Calculated properties

GeIKO6 (P312, #149), (11-20) slab, d_slab = 5.0 Å | r2SCAN+rVV10 | specific surface energy: 0.97 J/m^2